Calculated properties

Y<sub>2</sub>Be<sub>2</sub>GeO<sub>7</sub>(100) (P-42<sub>1</sub>m, no. 113), top layer O, then Y, from the bulk band edges by HSE06 hybrid DFT → electron affinity χ 0.8 eV
HgCd3Te4 (P-43m), Te on Hg's site, in the growth that favours it most by r2SCAN+rVV10 with HSE06 band edges → formation energy E<sub>f</sub> of the defect with charge +2 for a Fermi level at the top of the valence band 1.01 eV, formation energy E<sub>f</sub> of the defect with charge +1 for a Fermi level at the top of the valence band 1.15 eV, formation energy E<sub>f</sub> of the defect with charge 0 for a Fermi level at the top of the valence band 1.51 eV, formation energy E<sub>f</sub> of the defect with charge -1 for a Fermi level at the top of the valence band 2.68 eV, formation energy E<sub>f</sub> of the defect with charge -2 for a Fermi level at the top of the valence band 3.88 eV
Gd<sub>6</sub>MoO<sub>12</sub>(0001) (R-3, no. 148), top layer 3 O, then 3 O and 3 Gd by r2SCAN meta-GGA → offset of occupied surface levels above the VB edge 0.21 eV, average surface stress (f<sub>xx</sub> + f<sub>yy</sub>)/2 (positive in tension) 1.5 N/m
W2C (Pbcn), dilute Rh solute by r2SCAN meta-GGA (remark: it replaces W; with a chemical potential of 0.0 eV for the replaced atom) → E<sub>sol</sub> relative to the pure solute element 0.75 eV
KErO<sub>2</sub> (R-3m, no. 166), C at the O position by r2SCAN with HSE06 band edges (remark: further charges may be stable) → ZPL energy for hole capture by the -1 charge state 3.52 eV, E<sub>rel</sub> (h⁺ capture at q = -1) 0.95 eV, mean phonon energy of the q → q + 1 hole-capture transition with q = -1 46 meV, lower bound on the HR factor for hole capture at charge -1 20.5, classical barrier height E<sub>b</sub> for nonradiative h⁺ capture at q = -1 1.76 eV, luminescence band maximum for radiative capture of a hole by the defect with charge -1 2.58 eV
C<sub>4</sub>H<sub>6</sub>FKN<sub>2</sub>O<sub>6</sub>S (P-1, no. 2) by r2SCAN+rVV10 → E<sub>exfol</sub> 24.2 meV/Å², E<sub>exfol</sub>/atom 30 meV per atom, ionisation energy of the monolayer 6.47 eV, electron affinity (EA) of a single layer 1.77 eV
La<sub>2</sub>Pd<sub>4</sub>GaSi<sub>3</sub>(001) (P-4m2, no. 115), top layer La, then Si by r2SCAN meta-GGA → WF 2.2 eV
Tm<sub>2</sub>NiSn<sub>6</sub>(001) (Cmmm, no. 65), top layer half a layer of Tm<sub>2</sub>Sn<sub>2</sub>, then NiSn<sub>4</sub> by r2SCAN meta-GGA → average surface stress (f<sub>xx</sub> + f<sub>yy</sub>)/2 (positive in tension) 0.7 N/m
(La<sub>x</sub>Gd<sub>1−x</sub>)<sub>2</sub>O<sub>3</sub> (x = 0.125) (P-3m1, no. 164), disordered solid solution by r2SCAN meta-GGA → mean absolute spin magnetic moment within Gd atomic spheres 6.84 μ_B
Nb<sub>4</sub>SiTe<sub>4</sub>(010) (Pbam, no. 55), top layer Te, then Te and Nb by r2SCAN+rVV10 → average surface stress (f<sub>xx</sub> + f<sub>yy</sub>)/2 (positive in tension) 0.1 N/m
SrLa<sub>3</sub>Cr<sub>4</sub>O<sub>12</sub> (Cm, no. 8) by r2SCAN meta-GGA → formation energy per atom -3.1 eV/atom
ordered Hf<sub>0.5</sub>Zr<sub>0.5</sub>O<sub>2</sub> (Pc, no. 7), complex of W at the Hf position and Ga at the Hf position, alloy in an ordered configuration by r2SCAN meta-GGA (remark: a level of Ga_Hf–W_Hf may be missing) → E<sub>bind</sub> for (Ga<sub>Hf</sub>-W<sub>Hf</sub>)<sup>+2</sup> formed from Ga<sub>Hf</sub><sup>0</sup> + W<sub>Hf</sub><sup>+2</sup> (isolated defects minus complex) 0.44 eV, E<sub>bind</sub> for (Ga<sub>Hf</sub>-W<sub>Hf</sub>)<sup>+1</sup> formed from Ga<sub>Hf</sub><sup>-1</sup> + W<sub>Hf</sub><sup>+2</sup> (isolated defects minus complex) 0.67 eV, E<sub>bind</sub> for (Ga<sub>Hf</sub>-W<sub>Hf</sub>)<sup>0</sup> formed from Ga<sub>Hf</sub><sup>-1</sup> + W<sub>Hf</sub><sup>+1</sup> (isolated defects minus complex) 0.42 eV, E<sub>bind</sub> for (Ga<sub>Hf</sub>-W<sub>Hf</sub>)<sup>-1</sup> formed from Ga<sub>Hf</sub><sup>-1</sup> + W<sub>Hf</sub><sup>0</sup> (isolated defects minus complex) 0.06 eV, E<sub>bind</sub> for (Ga<sub>Hf</sub>-W<sub>Hf</sub>)<sup>-2</sup> formed from Ga<sub>Hf</sub><sup>-1</sup> + W<sub>Hf</sub><sup>-1</sup> (isolated defects minus complex) -0.01 eV